Calculated properties

| Compound | Space group | Method | Density of electronic states g(E) within roughly 0.2 eV on either side of the Fermi level [states/eV per atom] | Average Fermi velocity [10⁵ m/s] |
|---|---|---|---|---|
| RhPdAgIn | F-43m | r2SCAN-L | 0.213 | 8.458 |